Calculated properties

According to vdW-DF-cx, the (100) surface of Y2Pd2Pb in P4/mbm (11.6 Å film) has a work function φ of 2.7 eV. According to DFT (r2SCAN), the (11$\bar{2}$0) facet of CGe$_2$Pb in P$\bar{6}$m2, No. 187 (9.8 Å thick) (remark: doubtful: it includes the strain energy of another functional's geometry) has a γ$_{surf}$ of 0.7 J m⁻². According to PET-OMat-S (machine-learned potential), a neutral interstitial boron atom in hafnium titanium nitride (HfTiN$_2$) in P$\bar{6}$m2, No. 187 (36-atom cell, chemical potentials of the pure elements) has a ΔE$_f$ of 3.6 eV. At the SevenNet-l3i5+D3(BJ) (machine-learned potential) level, rubidium tantalum niobium oxide (Rb$_2$TaNbO$_6$) in I4mm, No. 107 shows a bulk modulus B$_0$ of 61 GPa.